First-principles data

| Compound | Space group | Case | Method | Remark | Formation energy E_f [eV] |
|---|---|---|---|---|---|
| Hf2Se3Te | P3m1, no. 156 | neutral point defect V_{Hf} (site 3 of 4), 36-atom cell, chemical potentials of the pure elements | LDA | doubtful: it includes the strain energy of another functional's geometry | 4.2 |